Mg3STe2 (P3m1) by SevenNet-l3i5 (machine-learned potential) => average volume per atom 30.4 Å³/atom